First-principles data

PET-OMat-S (machine-learned potential) run on Pd₆Ge₂Si (space group P6̄2m) finished: B0 = 155 GPa
MACE-MPA-0 (machine-learned potential) run on Sc₄Pt₂PdNi (space group R3̄m) finished: volume = 17.5 Å³ per atom
DFT-LDA run on alpha-rhombohedral B, under biaxial strain of +2.4% in the (112̄0) plane finished: electron effective mass m* = 0.67 mₑ [expt.: unstrained B (β-rhombohedral, R-3m): electron mass = 4.5 m_e]
DFT (PBEsol) run on NbIr2Al3 (space group P4/mmm), on the lattice of NbNi2Al3 finished: B0 = 289 GPa
M05-2X run on Al4Se4TeS (space group Pmm2), -1.5% biaxial strain in the (100) plane finished: computed bandgap energy = 5.61 eV
r2SCAN meta-GGA run on CrPt (space group Pmma), -2% biaxial strain in the (001) plane finished: cell parameter a = 4.335 Å, unit-cell edge length b = 2.699 Å, unit-cell parameter c = 4.831 Å, mass per unit volume = 14.52 g/cm3, ⟨dNN⟩ = 2.650 Å, d_min(Pt–first shell) = 2.650 Å
r2SCAN meta-GGA run on Y₃SbO₆ (space group R3̄) finished: mass per unit volume = 5.300 g/cm3, ⟨dNN⟩ = 2.247 Å, cell parameter a = 9.630 Å, unit-cell parameter c = 11.34 Å, average Sb-site bond length (6 nearest neighbors) = 2.289 Å
PET-MAD-S 1.6 (machine-learned potential) run on α-CsPbBr₃, uniaxial strain ε = -0.5% along [110] finished: E_strain = 0.049 meV per atom, uniaxial stress (tension positive) = -0.078 GPa
r²SCAN+D3(BJ) run on As₄Se₃ (space group R3̄m) finished: enthalpy of formation = -0.06 eV atom⁻¹
HSE06 hybrid DFT run on SnSeTe (space group I2₁2₁2₁) finished: volume = 37.4 Å³ per atom
MACE-MPA-0 (machine-learned potential) run on ordered In₀.₈Al₀.₂Sb₀.₄As₀.₆ (space group R3m) finished: lowest zone-centre optic mode frequency (negative when imaginary) = 27.91 cm⁻¹
DFT (PBEsol) run on CsH₃Cd₂S₂O₁₀ (space group C2/m), at the lattice parameters of CsH₃Cu₂S₂O₁₀ finished: θD from the mean sound velocity = 287.0 K
TM run on CdAlF₅ (space group Immm) finished: electron effective mass m* = 0.54 mₑ
r2SCAN meta-GGA run on Ta₅Mn₄Ir (space group P4/mmm), uniaxial strain ε = +1.2% along [110] finished: volume = 14.6 Å³ per atom
HSE06 hybrid DFT run on Mg3Sc2O6 (space group R3m) finished: electron effective mass m* = 0.77 mₑ
r2SCAN meta-GGA run on KCuF₆ (space group R3̄) (remark: doubtful: two programs disagree under PBEsol) finished: volume = 13.4 Å³ per atom